DFT results

r²SCAN predicts that trirutile-type Bi2MgO6 has a volumetric mass density of 7.81 g/cm^3, an energy above the convex hull of competing phases of 10 meV atom⁻¹ and a crystal binding energy relative to isolated atoms of 3.98 eV per atom. GGA-PBE predicts that Zr5Sn3C [P6_3/mcm] has a volumetric mass density of 7.47 g/cm^3, an energy above the convex hull of competing phases of -13 meV atom⁻¹, a crystal binding energy relative to isolated atoms of 6.06 eV per atom and a density of states at the Fermi level of 0.71 per eV per atom. r2SCAN+rVV10 predicts that Pm2AsS [I4_1/amd] has a volumetric mass density of 6.65 g/cm^3, an energy above the convex hull of competing phases of -37 meV atom⁻¹ and a density of states at the Fermi level of 0.31 per eV per atom. r²SCAN gives CsV3Sb4As [P6/mmm] a volumetric mass density of 5.79 g/cm^3, an energy above the convex hull of competing phases of 77 meV atom⁻¹ and a density of states at the Fermi level of 0.57 per eV per atom. GGA-PBE gives Ta4AlGe [P4/mcc] a volumetric mass density of 13.29 g/cm^3, a crystal binding energy relative to isolated atoms of 6.85 eV per atom and a density of states at the Fermi level of 0.58 per eV per atom. r²SCAN gives Tc2N [P6_3/mmc] a volumetric mass density of 10.43 g/cm^3, an energy above the convex hull of competing phases of -27 meV atom⁻¹, a crystal binding energy relative to isolated atoms of 5.98 eV per atom and a density of states at the Fermi level of 0.46 per eV per atom. r2SCAN+rVV10 gives PtGeTe [P21/c] a volumetric mass density of 10.24 g/cm^3, an energy above the convex hull of competing phases of 17 meV atom⁻¹, a crystal binding energy relative to isolated atoms of 4.72 eV per atom and a density of states at the Fermi level of 0.055 per eV per atom. r²SCAN predicts that La2Os2Rh3B4 [Fmmm] has a volumetric mass density of 10.59 g/cm^3, an energy above the convex hull of competing phases of -13 meV atom⁻¹, a crystal binding energy relative to isolated atoms of 6.58 eV per atom and a density of states at the Fermi level of 0.39 per eV per atom. r²SCAN gives Hf7Ta4Co8 [I4/mmm] a volumetric mass density of 13.25 g/cm^3, an energy above the convex hull of competing phases of 16 meV atom⁻¹, a crystal binding energy relative to isolated atoms of 6.33 eV per atom and a density of states at the Fermi level of 0.45 per eV per atom. r²SCAN predicts that ZrPtC [F-43m] has a volumetric mass density of 11.39 g/cm^3, an energy above the convex hull of competing phases of 757 meV atom⁻¹, a crystal binding energy relative to isolated atoms of 6.51 eV per atom and a density of states at the Fermi level of 0.14 per eV per atom. r²SCAN predicts that BeCO3 [Ama2] has a volumetric mass density of 2.22 g/cm^3 and a crystal binding energy relative to isolated atoms of 6.03 eV per atom. r²SCAN predicts that Cu3TaTe4 [P-43m] has a volumetric mass density of 6.91 g/cm^3, an energy above the convex hull of competing phases of -91 meV atom⁻¹ and a crystal binding energy relative to isolated atoms of 3.92 eV per atom. LAK predicts that KZn4P3 [R-3m] has a volumetric mass density of 3.97 g/cm^3 and an energy above the convex hull of competing phases of -11 meV atom⁻¹. r²SCAN gives BeInAlS4 [Pnma] a volumetric mass density of 3.56 g/cm^3, an energy above the convex hull of competing phases of 17 meV atom⁻¹ and a crystal binding energy relative to isolated atoms of 4.15 eV per atom. r²SCAN predicts that MnNiP [Pnma] has a volumetric mass density of 6.72 g/cm^3, an energy above the convex hull of competing phases of -60 meV atom⁻¹, a crystal binding energy relative to isolated atoms of 4.40 eV per atom and a density of states at the Fermi level of 0.42 per eV per atom. r2SCAN+rVV10 predicts that Na2PdBr6 [I4/m] has a volumetric mass density of 4.14 g/cm^3 and a crystal binding energy relative to isolated atoms of 2.62 eV per atom. GGA-PBE gives ZrTa2S6 [P-31m] a volumetric mass density of 5.15 g/cm^3, an energy above the convex hull of competing phases of 37 meV atom⁻¹, a crystal binding energy relative to isolated atoms of 5.73 eV per atom and a density of states at the Fermi level of 0.42 per eV per atom. r2SCAN+U gives K3MoF6 [P21/c] a volumetric mass density of 3.12 g/cm^3 and an energy above the convex hull of competing phases of -39 meV atom⁻¹. When K3MoF6 ((NH4)3FeF6 type, Fm-3m) is measured, the density is 3.23 g/cm³. r2SCAN+rVV10 gives CsLa2CuSe6 [C2/m] a volumetric mass density of 5.35 g/cm^3, an energy above the convex hull of competing phases of 16 meV atom⁻¹ and a crystal binding energy relative to isolated atoms of 4.47 eV per atom. r²SCAN gives Li2CuVO4 [Pmn2_1] a volumetric mass density of 3.70 g/cm^3, an energy above the convex hull of competing phases of 14 meV atom⁻¹ and a crystal binding energy relative to isolated atoms of 5.04 eV per atom. r2SCAN+rVV10 predicts that CsCu3Se2 [P-3m1] has a volumetric mass density of 4.67 g/cm^3, an energy above the convex hull of competing phases of 79 meV atom⁻¹ and a crystal binding energy relative to isolated atoms of 3.58 eV per atom. r2SCAN+U gives K2FeO3 [Cmcm] a volumetric mass density of 3.30 g/cm^3 and an energy above the convex hull of competing phases of 22 meV atom⁻¹. GGA-PBE gives Ga4SbAs3 [P-43m] a volumetric mass density of 5.14 g/cm^3, an energy above the convex hull of competing phases of 24 meV atom⁻¹, a crystal binding energy relative to isolated atoms of 3.04 eV per atom and a density of states at the Fermi level of 0.002 per eV per atom. GGA-PBE predicts that LuCu2 [P6/mmm] has a volumetric mass density of 9.54 g/cm^3, an energy above the convex hull of competing phases of 25 meV atom⁻¹, a crystal binding energy relative to isolated atoms of 3.99 eV per atom and a density of states at the Fermi level of 0.49 per eV per atom.